DFT results

formula  space group  system  method  remark  result
ZrAgGa  C2/m  -  r²SCAN+D3(BJ)-ATM  -  near-Fermi-level density of states (DOS, window half-width ≈ 0.2 eV) 0.557 states/eV per atom
ScZrRhCu  F$\bar{4}$3m, no. 216  -  GGA-PBEsol  without LO-TO splitting  ω$_{max}$(Γ) 232 1/cm
ScPt2Ag  P4/mmm  -  optB88-vdW+SOC  -  near-Fermi-level density of states (DOS, window half-width ≈ 0.4 eV) 0.201 states/eV per atom
MgP$_{4}$  P2$_{1}$/c, no. 14  -  HSE06 hybrid DFT  -  calculated band gap 1.22 eV
SnSb$_{2}$Te$_{4}$  R$\bar{3}$m, no. 166  ε$_{biax}$ = +1.2% in the (0001) plane  BEEF-vdW  -  calculated lowest direct bandgap 0.336 eV
Zn$_{2}$GeO$_{4}$  Cmc2$_{1}$, no. 36  -  r2SCAN meta-GGA  -  formation enthalpy -1.62 eV/atom
Zn$_{2}$SnTeSe$_{3}$  Cm, no. 8  -  PET-MAD-S 1.6 (machine-learned potential)  -  speed of sound (shear waves, polycrystal) 2.069 km s⁻¹; Debye temperature derived from elastic moduli 227.4 K
CsLiZnSe$_{2}$  I$\bar{4}$m2, no. 119  constrained to the CsLiZnS$_{2}$ lattice  GGA-PBEsol  -  calculated band gap 2.31 eV